Calculations on CdIn2SiAs3P [Cm] with optB88-vdW (remark: doubtful: it includes the strain energy of another functional's geometry) yield a mixing enthalpy with respect to I-42m CdIn$_2$SiAs$_4$ and I-42m CdIn$_2$SiP$_4$ of 3.334 meV/atom.
With mBEEF, we obtain for In$_2$CdSiAs$_2$P$_2$ [Fmm2, no. 42] (remark: doubtful: it includes the strain energy of another functional's geometry) a mixing enthalpy with respect to I-42m CdIn$_2$SiAs$_4$ and I-42m CdIn$_2$SiP$_4$ of 6.439 meV/atom.